DFT results

At the PBEsol level, Ta2O5 in #59 (+0.75% uniaxial deformation along [010]) shows an electron effective mass of 0.41 electron masses. According to PBE, InGaSnO5 in #10 has an electron effective mass of 0.21 electron masses.